First-principles data

Q: What does r²SCAN+rVV10 give for the etch step (*Si)2(*SiH)SiH + F2(g) → (*Si)(*SiH)SiHF + *SiF (F2 breaking the Si-Si back bond; biaxially strained by +2%) on Si(100)-(2×1), with one H on each dimer atom (1.23 nm² cell) (remark: its k-points omit Γ, so the gap may be too wide)?
A: The vacuum-aligned HOMO level of the starting slab is -5.44 eV, the vacuum-aligned LUMO level of the starting slab is -3.79 eV, the slab HOMO energy vs. vacuum after reaction, with any gas-phase product removed is -5.71 eV and the lowest unoccupied orbital energy ε<sub>LUMO</sub> of the slab relative to E<sub>vac</sub> (post-step, any volatile product removed) is -3.92 eV.